r²SCAN shifted to the HSE06 gap gives Rb$_{2}$CdPb (Cmcm) a refractive index at long wavelengths of 3.50, an electronic permittivity of 12.3, a refractive index at 589 nm of 3.39, a birefringence at long wavelengths of 0.778, a birefringence at 589 nm of 1.954 and an onset of direct absorption at 1 per μm of 0.70 eV. r²SCAN shifted to the HSE06 gap predicts that CaCu$_{2}$F$_{11}$ (I4/mcm) has a refractive index at long wavelengths of 2.05, an electronic permittivity of 4.22, a refractive index at 589 nm of 2.35, a birefringence at long wavelengths of 0.384, a birefringence at 589 nm of 0.629 and an onset of direct absorption at 1 per μm of 2.58 eV. r²SCAN+rVV10 shifted to the HSE06 gap predicts that Tl2Mg3Br8 (C2/m) has a refractive index at long wavelengths of 1.90, an electronic permittivity of 3.62, a refractive index at 589 nm of 1.95, a birefringence at long wavelengths of 0.074, a birefringence at 589 nm of 0.086 and a Abbe number of 25. r²SCAN shifted to the HSE06 gap gives alpha-calcium borohydride (Fddd) a refractive index at long wavelengths of 1.62, an electronic permittivity of 2.61, a refractive index at 589 nm of 1.64, a birefringence at long wavelengths of 0.023, a birefringence at 589 nm of 0.026 and a Abbe number of 43. r²SCAN+U shifted to the HSE06 gap gives Na$_{2}$Ba$_{6}$Mn$_{2}$Ta$_{2}$O$_{17}$ (P$\bar{3}$m1) a refractive index at long wavelengths of 1.97, an electronic permittivity of 3.90, a refractive index at 589 nm of 2.02, a birefringence at long wavelengths of 0.050, a birefringence at 589 nm of 0.057 and a Abbe number of 26. r²SCAN shifted to the HSE06 gap + spin-orbit coupling gives PbGa$_{2}$I$_{2}$Br$_{2}$ (C2/m) a refractive index at long wavelengths of 2.52, an electronic permittivity of 6.33, a refractive index at 589 nm of 2.86, a birefringence at long wavelengths of 0.190, a birefringence at 589 nm of 0.332 and an onset of direct absorption at 1 per μm of 2.50 eV. r²SCAN+U shifted to the HSE06 gap gives Mg14MnCrO16 (Pmmm) a refractive index at long wavelengths of 1.74, an electronic permittivity of 3.03, a refractive index at 589 nm of 1.78, a birefringence at long wavelengths of 0.066, a birefringence at 589 nm of 0.125 and an onset of direct absorption at 1 per μm of 2.93 eV. r²SCAN shifted to the HSE06 gap + spin-orbit coupling gives Rb$_{3}$I$_{2}$Br (P$\bar{3}$m1) a refractive index at long wavelengths of 1.67, an electronic permittivity of 2.80, a refractive index at 589 nm of 1.71, a birefringence at long wavelengths of 0.003, a birefringence at 589 nm of 0.003 and a Abbe number of 29. r²SCAN shifted to the HSE06 gap + spin-orbit coupling gives LiAcOTe (P4/nmm) a refractive index at long wavelengths of 2.33, an electronic permittivity of 5.41, a refractive index at 589 nm of 2.45, a birefringence at long wavelengths of 0.053, a birefringence at 589 nm of 0.070 and a Abbe number of 14. r²SCAN shifted to the HSE06 gap predicts that CsRb$_{2}$NpF$_{8}$ (I$\bar{4}$m2) has a refractive index at long wavelengths of 1.51, an electronic permittivity of 2.27, a refractive index at 589 nm of 1.52, a birefringence at long wavelengths of 0.003, a birefringence at 589 nm of 0.004 and a Abbe number of 50. r²SCAN shifted to the HSE06 gap gives Ba$_{7}$Cu$_{3}$H$_{17}$ (P31c) a refractive index at long wavelengths of 2.09, an electronic permittivity of 4.36, a refractive index at 589 nm of 2.22, a birefringence at long wavelengths of 0.002, a birefringence at 589 nm of 0.009 and an onset of direct absorption at 1 per μm of 2.91 eV. r²SCAN+U+rVV10 shifted to the HSE06 gap predicts that InVCl$_{4}$ (C2/c) has a refractive index at long wavelengths of 2.15, an electronic permittivity of 4.64, a refractive index at 589 nm of 2.11, a birefringence at long wavelengths of 0.359, a birefringence at 589 nm of 0.392 and an onset of direct absorption at 1 per μm of 1.69 eV. r²SCAN shifted to the HSE06 gap predicts that KLiO (Pnma) has a refractive index at long wavelengths of 1.64, an electronic permittivity of 2.70, a refractive index at 589 nm of 1.67, a birefringence at long wavelengths of 0.106, a birefringence at 589 nm of 0.120 and a Abbe number of 29. r²SCAN shifted to the HSE06 gap gives calcium copper selenite (C2/c) a refractive index at long wavelengths of 1.84, an electronic permittivity of 3.39, a refractive index at 589 nm of 1.88, a birefringence at long wavelengths of 0.193, a birefringence at 589 nm of 0.217 and a Abbe number of 34. r²SCAN+rVV10 shifted to the HSE06 gap predicts that Cs$_{2}$Sc$_{2}$HfS$_{6}$ (C2/m) has a refractive index at long wavelengths of 2.29, an electronic permittivity of 5.26, a refractive index at 589 nm of 2.44, a birefringence at long wavelengths of 0.152, a birefringence at 589 nm of 0.215 and a Abbe number of 11. r²SCAN shifted to the HSE06 gap predicts that Sr3BiGaO6 (P21/c) has a refractive index at long wavelengths of 2.00, an electronic permittivity of 3.99, a refractive index at 589 nm of 2.06, a birefringence at long wavelengths of 0.018, a birefringence at 589 nm of 0.024 and a Abbe number of 23. r²SCAN+rVV10 shifted to the HSE06 gap predicts that Ba$_{2}$ZnAsP (Pmmn) has a refractive index at long wavelengths of 3.04, an electronic permittivity of 9.23, a refractive index at 589 nm of 3.57, a birefringence at long wavelengths of 0.380, a birefringence at 589 nm of 0.349 and an onset of direct absorption at 1 per μm of 1.11 eV. r²SCAN shifted to the HSE06 gap gives potassium tetrafluoroindate (Pnma) a refractive index at long wavelengths of 1.42, an electronic permittivity of 2.02, a refractive index at 589 nm of 1.43, a birefringence at long wavelengths of 0.017, a birefringence at 589 nm of 0.018 and a Abbe number of 80. r²SCAN+rVV10 shifted to the HSE06 gap predicts that RbK2Sn2Cl7 (Imm2) has a refractive index at long wavelengths of 1.85, an electronic permittivity of 3.44, a refractive index at 589 nm of 1.96, a birefringence at long wavelengths of 0.171, a birefringence at 589 nm of 0.269 and a Abbe number of 8.9. r²SCAN shifted to the HSE06 gap predicts that Hf$_{2}$ZrN$_{4}$ (Cmcm) has a refractive index at long wavelengths of 3.10, an electronic permittivity of 9.64, a refractive index at 589 nm of 3.42, a birefringence at long wavelengths of 0.391, a birefringence at 589 nm of 0.822 and an onset of direct absorption at 1 per μm of 1.55 eV. r²SCAN shifted to the HSE06 gap predicts that CrPaSe4 (C2/c) has a refractive index at long wavelengths of 3.58, an electronic permittivity of 12.9, a refractive index at 589 nm of 4.30, a birefringence at long wavelengths of 0.192, a birefringence at 589 nm of 0.363 and an onset of direct absorption at 1 per μm of 1.30 eV. r²SCAN+U shifted to the HSE06 gap predicts that K$_{3}$Ra$_{2}$UO$_{6}$ (C2/m) has a refractive index at long wavelengths of 1.84, an electronic permittivity of 3.37, a refractive index at 589 nm of 1.87, a birefringence at long wavelengths of 0.055, a birefringence at 589 nm of 0.062 and a Abbe number of 32. r²SCAN shifted to the HSE06 gap predicts that Cs$_{3}$As$_{2}$F$_{9}$ (P$\bar{3}$m1) has a refractive index at long wavelengths of 1.58, an electronic permittivity of 2.49, a refractive index at 589 nm of 1.60, a birefringence at long wavelengths of 0.035, a birefringence at 589 nm of 0.044 and a Abbe number of 34. r²SCAN+rVV10 shifted to the HSE06 gap gives LaAs2 (P21/c) a refractive index at long wavelengths of 3.91, an electronic permittivity of 15.3, a refractive index at 589 nm of 4.42, a birefringence at long wavelengths of 0.305, a birefringence at 589 nm of 0.589 and an onset of direct absorption at 1 per μm of 1.24 eV.